DFT results

Q: What does r2SCAN+SOC give for NaBiSnS3 in P2_1/m?
A: The energy separation of the spin-split valence bands is 0.00 meV, the spin-splitting parameter α of the valence band is 0.00 eV Å, the conduction-band spin splitting Δc is 0.00 meV and the linear spin-splitting coefficient of the conduction band is 0.00 eV Å.

Q: What does DFT-r2SCAN give for LiTiF5 in Immm?
A: The hole effective mass along [001] is 3.0 mₑ, the effective mass of holes in the b direction is 3.6 mₑ and the mh* along a is 11 mₑ.

Task: estimate the DFT-r2SCAN result for YbAgAuSi2 in I-4m2.
Answer: interband ε2 at 3 eV 12 and interband ε2 at 5 eV 8.0

Q: What does DFT-r2SCAN give for NaGdRe4O16·4H2O in P-4n2?
A: The net magnetic moment μ is 0.2 μB/atom.